Simulation summary

crystal & symmetry & case & theory & remark & result & experiment \\
\hline
C1 Ga2 S1 & No. 160 & Ge substitutional on Ga (3-fold site), 1 of 14 replaced & PBE & - & theoretical largest spacing between adjacent energy levels near the Fermi level 0.966 eV; theoretical gap between the highest occupied and lowest unoccupied levels 0.000 eV & - \\
ordered Sr$_{0.5}$Ca$_{0.5}$ZrNb$_2$O$_8$ & No. 5 & - & LDA & doubtful: it includes the strain energy of another functional's geometry & energy of mixing ΔE$_{mix}$ (reference states: CaZrNb$_2$O$_8$ and SrZrNb$_2$O$_8$, both in space group C2) 1.331 meV per atom & - \\
Cd1 Mg5 O6 & No. 12 & neutral Cd on the Mg site (site 2 of 3), periodic cell with 36 atoms & PBE & - & mean radial displacement of the defect's first coordination shell (positive outward) 0.124 Å; maximum displacement of a host atom from its unrelaxed position 0.174 Å & - \\
C2 Hf2 N3 Nb1 Ti2 & No. 44 & - & r2SCAN+rVV10 & doubtful: it includes the strain energy of another functional's geometry & enthalpy of formation -1.58 eV/atom & - \\
w-BN (11$\bar{2}$0) surface & No. 186 & film 6.4 angstroms in thickness & HSE06@PBE & - & theoretical E$_g$ 5.06 eV & bulk BN (hexagonal, P63/mmc): band gap = 5.8 eV (298 K) \\
Co7 Si6 Zr4 & No. 229 & W substitutional on Zr, 1 of 8 replaced & PBEsol & - & substitution energy 2.41 eV & - \\
Fe (001) surface & No. 225 & film 13.6 angstroms in thickness & PBEsol & doubtful & density of states within about 0.2 eV of the Fermi energy 1.901 states/eV per atom & - \\
Sn1 Te4 Zr1 & No. 12 & - & LDA & - & density of states within about 0.4 eV of the Fermi energy 0.513 states/eV per atom & - \\